Simulation summary

compound; symmetry; functional; result; lab value
rhombohedral La₂CI₂; R3̄m, rhombohedral; r²SCAN+D4; "mass density 5.65 g/cm³; E_compound − E_competing phases 167 meV/atom"; -
tetragonal LaCuBi₂; P4/nmm, tetragonal; r²SCAN; "mass density 9.59 g/cm³; E_compound − E_competing phases 22 meV/atom; cohesive energy 3.73 eV/atom; total DOS at the Fermi energy 0.34 per eV per atom"; -
rhombohedral MgPtSn; R3̄m, rhombohedral; r²SCAN; "mass density 8.95 g/cm³; E_compound − E_competing phases 36 meV/atom; cohesive energy 4.25 eV/atom; total DOS at the Fermi energy 0.30 per eV per atom"; -
LiScTe2; P3m1; r²SCAN+rVV10; "mass density 4.54 g/cm³; E_compound − E_competing phases 50 meV/atom; cohesive energy 4.06 eV/atom"; -
orthorhombic Rb₂SnBi₂; Ibam, orthorhombic; r²SCAN+rVV10; "mass density 5.25 g/cm³; E_compound − E_competing phases 24 meV/atom; cohesive energy 2.42 eV/atom"; -
monoclinic HfMoAs₄; Cm, monoclinic; r²SCAN+rVV10; "mass density 8.75 g/cm³; E_compound − E_competing phases 37 meV/atom; cohesive energy 4.70 eV/atom; total DOS at the Fermi energy 0.02 per eV per atom"; -
ZnCl2; P3121; r²SCAN+rVV10; "mass density 3.13 g/cm³; E_compound − E_competing phases 19 meV/atom; cohesive energy 2.84 eV/atom"; "ZnCl2 (phase not stated): cohesive energy = 188.6 kcal/mol (298 K, atomization enthalpy); ZnCl2 (tetragonal): density = 2.907 g/cm³"
tetragonal CaBeC; P4/nmm, tetragonal; r²SCAN+rVV10; "mass density 2.37 g/cm³; cohesive energy 4.73 eV/atom; total DOS at the Fermi energy 0.266 per eV per atom"; -